Calculated properties

Formula & Symmetry & Method & Result \\
\hline
WO$_{2}$Br$_{2}$ & No. 9 & r2SCAN+rVV10 & electron mass (along c) 0.32 m_e; electron mass (along b) 0.58 m_e \\
Ge4Te3Se & P2/c & r2SCAN+rVV10 & electron mass (at 14° from [10−1]) 0.043 m_e; electron mass (at 14° from [101]) 0.34 m_e; electron mass (along b) 1.2 m_e \\
Ba$_{2}$CaCr$_{2}$O$_{6}$ & No. 139 & r2SCAN+U & electron mass (in the ab plane) 0.60 m_e \\
KPbPtBr$_{6}$ & No. 1 & r2SCAN+rVV10 & electron mass (at 8° from the normal to the ab plane) 0.86 m_e; electron mass (at 3° from [1−10]) 1.1 m_e; electron mass (at 9° from [110]) 2.6 m_e \\